First-principles data

| Compound | Symmetry | Case | Method | Remark | Defect formation energy [eV] |
|---|---|---|---|---|---|
| PdNi<sub>2</sub>Ag<sub>3</sub>In<sub>9</sub> | P3m1, trigonal | neutral missing In atom (V<sub>In</sub>) (next to 3 Ag, 6 In, 1 Ni and 1 Pd), relative to the pure elements, supercell of 45 atoms | MACE-MPA-0 (machine-learned potential) | - | 0.9 |
| Mo3S5Te | - | neutral S vacancy (site 4 of 5) in a sheet, 27-atom cell, from the pure elements | r2SCAN | doubtful: it includes the strain energy of another functional's geometry | 2.7 |
| GaAl<sub>5</sub>P<sub>3</sub>As<sub>3</sub> | Pmm2, orthorhombic | neutral missing P atom (V<sub>P</sub>) (site 2 of 3), relative to the pure elements, supercell of 24 atoms | PBEsol | - | 3.9 |
| Ta<sub>2</sub>NbMoSe<sub>8</sub> | P-6m2, hexagonal | neutral missing Se atom (V<sub>Se</sub>) (site 1 of 4), relative to the pure elements, supercell of 36 atoms | r²SCAN+rVV10 | - | 3.5 |
| In<sub>7</sub>AsSb<sub>6</sub> | I-4m2, tetragonal | neutral missing In atom (V<sub>In</sub>) (site 2 of 4), relative to the pure elements, supercell of 28 atoms | SG4 | doubtful: it includes the strain energy of another functional's geometry | 2.5 |
| Ti<sub>2</sub>GaC | R-3m, rhombohedral | neutral missing C atom (V<sub>C</sub>), relative to the pure elements, supercell of 28 atoms | PBEsol | - | 3.2 |
| Sr<sub>2</sub>Rh<sub>4</sub>Ga<sub>3</sub>Sn | P-4m2, tetragonal | neutral Sn-on-Ga antisite (Sn<sub>Ga</sub>) (5-fold site), relative to the pure elements, supercell of 30 atoms | HSE06 | doubtful: it includes the strain energy of another functional's geometry | 0.1 |
| Sn3Ge7Si6 | Cm | neutral Sn vacancy (site 3 of 3), 32-atom cell, from the pure elements | r²SCAN+SOC | doubtful: it includes the strain energy of another functional's geometry | 1.7 |
| TaNb<sub>14</sub>Sn | P4/mmm, tetragonal | neutral missing Nb atom (V<sub>Nb</sub>) (site 4 of 5), relative to the pure elements, supercell of 32 atoms | TM | doubtful: it includes the strain energy of another functional's geometry | 2.7 |
| CaPdPtGe<sub>2</sub> | I-4m2, tetragonal | neutral missing Pt atom (V<sub>Pt</sub>), relative to the pure elements, supercell of 25 atoms | HSE06 | doubtful: it includes the strain energy of another functional's geometry | 1.7 |
| HfZr<sub>4</sub>C<sub>4</sub> | I4/m, tetragonal | neutral missing Zr atom (V<sub>Zr</sub>), relative to the pure elements, supercell of 36 atoms | PET-OMat-S (machine-learned potential) | - | 6.6 |
| GaAlSSe<sub>2</sub> | Cc, monoclinic | neutral missing Se atom (V<sub>Se</sub>) (next to 2 Al and 1 Ga), relative to the pure elements, supercell of 30 atoms | HSE06 | - | 3.4 |
| Ta<sub>2</sub>W<sub>2</sub>Mo<sub>3</sub>P<sub>7</sub> | P3m1, trigonal | neutral Ta interstitial (Ta<sub>i</sub>), relative to the pure elements, supercell of 56 atoms | GAM | doubtful: it includes the strain energy of another functional's geometry | 4.1 |
| Ba<sub>4</sub>SrIn<sub>6</sub> | P-6m2, hexagonal | neutral missing In atom (V<sub>In</sub>) (10-fold site), relative to the pure elements, supercell of 33 atoms | PBEsol | - | 1.2 |
| Sr<sub>2</sub>HfPtO<sub>6</sub> | C2/m, monoclinic | neutral missing O atom (V<sub>O</sub>) (4-fold site), relative to the pure elements, supercell of 30 atoms | HSE06 | doubtful: it includes the strain energy of another functional's geometry | 3.2 |
| Cd5Zn3Se6Te2 | R3m | neutral Cd-on-Te antisite (next to 4 Cd), 48-atom cell, from the pure elements | rev-vdW-DF2 | doubtful: it includes the strain energy of another functional's geometry | 1.8 |
| ordered TiMoS<sub>3.5</sub>Te<sub>0.5</sub> | P3m1, trigonal | neutral Mo-on-Ti antisite (Mo<sub>Ti</sub>) (6-fold site), relative to the pure elements, supercell of 36 atoms | LDA | doubtful: it includes the strain energy of another functional's geometry | 1.4 |
| Ag<sub>3</sub>GaBi<sub>3</sub>S<sub>8</sub> | R-3m, rhombohedral | neutral Ag interstitial (Ag<sub>i</sub>), relative to the pure elements, supercell of 30 atoms | HSE06 | doubtful: it includes the strain energy of another functional's geometry | -0.8 |
| HfFePd<sub>6</sub> | P6<sub>3</sub>/mmc, hexagonal | neutral missing Hf atom (V<sub>Hf</sub>), relative to the pure elements, supercell of 32 atoms | PBEsol | - | 4.7 |
| ordered Sn<sub>0.4375</sub>Ge<sub>0.375</sub>Si<sub>0.1875</sub> | Pm, monoclinic | neutral Ge-on-Si antisite (Ge<sub>Si</sub>) (site 1 of 3), relative to the pure elements, supercell of 32 atoms | PET-MAD-S 1.6 (machine-learned potential) | - | -0.1 |
| Ca2HgI4 | R-3m | neutral Ca-on-I antisite (site 1 of 2), 28-atom cell, from the pure elements | r²SCAN+rVV10 | - | 4.7 |
| TiCrAl<sub>6</sub> | P4/mmm, tetragonal | neutral Al-on-Ti antisite (Al<sub>Ti</sub>), relative to the pure elements, supercell of 32 atoms | PBEsol | - | 2.6 |
| TiMo<sub>7</sub> | P4/mmm, tetragonal | neutral Mo-on-Ti antisite (Mo<sub>Ti</sub>), in the titanium-rich limit, using a cell of 32 atoms | r²SCAN+D3(BJ)-ATM | - | 0.6 |
| Sr2IrN2 | I4/mmm | neutral N vacancy, 25-atom cell, from the pure elements | r²SCAN+SOC | - | 2.9 |